According to r2SCAN+rVV10, LiTi3S6 in P-3m1 (remark: metallic, and in good metals electrons carry most of the heat) has a Pugh's ductility index (B/G) of 1.42, a P-wave velocity VP of 5.48 km s⁻¹, a transverse wave speed cT of 3.30 km s⁻¹, an average sound speed v_avg of 3.65 km s⁻¹, a TD of 417 K and a lower limit of lattice thermal conductivity of 0.99 W/m·K.
At the DFT-r2SCAN level, Ba2RuH6 in Fm-3m shows a Pugh's ductility index (B/G) of 1.97, a P-wave velocity VP of 3.90 km s⁻¹, a transverse wave speed cT of 2.15 km s⁻¹, an average sound speed v_avg of 2.39 km s⁻¹, a TD of 293 K and a lower limit of lattice thermal conductivity of 0.77 W/m·K.
At the DFT-r2SCAN level, MnNiRh2 in P4/mmm (remark: metallic, and in good metals electrons carry most of the heat) shows a Pugh's ductility index (B/G) of 2.13, a P-wave velocity VP of 5.75 km s⁻¹, a transverse wave speed cT of 3.09 km s⁻¹, an average sound speed v_avg of 3.45 km s⁻¹, a TD of 439 K and a lower limit of lattice thermal conductivity of 1.2 W/m·K.
According to r2SCAN+rVV10, IrSbSe4 in C2/m has a Pugh's ductility index (B/G) of 1.50, a P-wave velocity VP of 3.20 km s⁻¹, a transverse wave speed cT of 1.90 km s⁻¹, an average sound speed v_avg of 2.11 km s⁻¹, a TD of 218 K and a lower limit of lattice thermal conductivity of 0.47 W/m·K.
According to r2SCAN+rVV10, Ba6AsS4 in Cmcm (remark: metallic, and in good metals electrons carry most of the heat) has a Pugh's ductility index (B/G) of 1.84, a P-wave velocity VP of 3.77 km s⁻¹, a transverse wave speed cT of 2.12 km s⁻¹, an average sound speed v_avg of 2.36 km s⁻¹, a TD of 215 K and a lower limit of lattice thermal conductivity of 0.42 W/m·K.
According to DFT-r2SCAN, Sr2Zn4Ge3Bi in P-4m2 (remark: metallic, and in good metals electrons carry most of the heat) has a Pugh's ductility index (B/G) of 2.35, a P-wave velocity VP of 3.78 km s⁻¹, a transverse wave speed cT of 1.97 km s⁻¹, an average sound speed v_avg of 2.21 km s⁻¹, a TD of 234 K and a lower limit of lattice thermal conductivity of 0.55 W/m·K.
At the r2SCAN+rVV10 level, SrCa4Te5 in I4/mmm shows a Pugh's ductility index (B/G) of 1.54, a P-wave velocity VP of 4.11 km s⁻¹, a transverse wave speed cT of 2.43 km s⁻¹, an average sound speed v_avg of 2.69 km s⁻¹, a TD of 250 K and a lower limit of lattice thermal conductivity of 0.48 W/m·K.
According to r2SCAN+rVV10, Ag2InGaTe4 in I-42m has a Pugh's ductility index (B/G) of 3.19, a P-wave velocity VP of 3.35 km s⁻¹, a transverse wave speed cT of 1.58 km s⁻¹, an average sound speed v_avg of 1.77 km s⁻¹, a TD of 167 K and a lower limit of lattice thermal conductivity of 0.36 W/m·K.